| Crystal | Space group | System | Functional | Remark | Result |
|---|---|---|---|---|---|
| Ba<sub>2</sub>CrNbSO<sub>5</sub> | I4mm, tetragonal | - | r2SCAN | not the ground state | formation energy -2.7 eV atom⁻¹ |
| Hf<sub>3</sub>ZrCN<sub>3</sub> | Immm, orthorhombic | - | r2SCAN+SOC | - | formation energy -1.7 eV atom⁻¹ |
| Ta<sub>2</sub>CrIr | P4/mmm, tetragonal | under 16 GPa | HSEsol | - | wavenumber of the lowest-lying optical phonon at the Brillouin zone centre (negative if imaginary) 122.7 cm-1 |
| TaCu<sub>2</sub>Al | P4mm, tetragonal | - | r2SCAN | - | formation energy -0.1 eV atom⁻¹ |
| YAgSe2 | C2 | - | PBEsol | - | formation energy -1.2 eV atom⁻¹ |
| TiAlTa<sub>2</sub>C<sub>4</sub> | P2/m, monoclinic | - | HSEsol | - | calculated bandgap energy 0.0 eV |
| InHCl | Immm, orthorhombic | - | PBEsol | without LO-TO splitting | highest optical phonon frequency at Γ 4236 cm-1 |
| LuSc<sub>3</sub>O<sub>6</sub> | R3, rhombohedral | - | r2SCAN | - | unit-cell edge length a 5.408 Å; length of lattice vector c 14.35 Å; ρ<sub>calc</sub> 5.563 g/cm³; nearest-neighbor distance averaged over all atoms 2.076 Å; average distance from Sc to its 6 nearest neighbors 2.133 Å |
| SrYZn<sub>4</sub> | Immm, orthorhombic | - | PBEsol | - | B<sub>0</sub> 56 GPa |
| BaAlAgGe<sub>2</sub> | I-4m2, tetragonal | - | PBEsol | - | formation energy -0.4 eV atom⁻¹ |
| K<sub>2</sub>Li<sub>2</sub>ZrSe<sub>4</sub> | C2/m, monoclinic | - | LDA | - | cell volume per atom 23 Å3/atom |
| CdIn2SiP4 | I-42m | - | PBEsol | - | formation energy -0.2 eV atom⁻¹ |
| Sr3CaF8 | I4/mmm | - | HSE12s | - | calculated bandgap energy 9.6 eV |
| Pb<sub>2</sub>SnSTe<sub>2</sub> | P3m1, trigonal | +1.6% biaxial strain parallel to (0001) | r2SCAN | - | E(ε) − E(0) 3.322 meV atom⁻¹; mean in-plane stress σ<sub>∥</sub> (positive = tensile) 1.053 GPa |
| Zr<sub>2</sub>Pt<sub>2</sub>GaSb | I-42d, tetragonal | under 2 GPa | r2SCAN | - | wavenumber of the lowest-lying optical phonon at the Brillouin zone centre (negative if imaginary) 100.2 cm-1 |
| Fe4Pt5 | I4/mmm | - | HSE06 | - | calculated bandgap energy 0.0 eV |
| Ca<sub>2</sub>Rh<sub>3</sub>Al | R-3m, rhombohedral | - | r2SCAN | - | formation energy -0.7 eV atom⁻¹ |
| Sn<sub>2</sub>PtS<sub>4</sub>Se<sub>2</sub> | C2/m, monoclinic | -1% biaxial strain parallel to (100) | evGW@r2SCAN | - | calculated smallest direct gap 2.253 eV |
| SrBaMgPAs | Cmc21 | - | PBEsol | doubtful | ⟨ε<sub>∞</sub>⟩ 9.107; n<sub>∞</sub> (orientational average) 3.018 |
| Mo4Al3 | I4/mmm | - | MS0 | - | density of states N(E) averaged over approximately E<sub>F</sub> ± 0.2 eV 0.607 states/eV per atom |
| Sr<sub>2</sub>Lu<sub>2</sub>Cu<sub>2</sub>Se<sub>3</sub>S<sub>3</sub> | Cm, monoclinic | - | r2SCAN | - | smallest first-neighbour distance of lutetium 2.683 Å; longest Lu bond length in the first coordination shell 3.337 Å |
| Y<sub>2</sub>RuSi | Amm2, orthorhombic | - | RPA@r2SCAN | - | formation energy -0.6 eV atom⁻¹ |
| Ge2P3N | P21 | - | PET-OMAD-S (machine-learned potential) | - | formation energy 0.1 eV atom⁻¹ |
| InSi | Cmcm | - | PBEsol | - | density of states N(E) averaged over approximately E<sub>F</sub> ± 0.4 eV 0.422 states/eV per atom; ω<sub>max</sub>(Γ) of the simulation cell 394.3 cm-1 |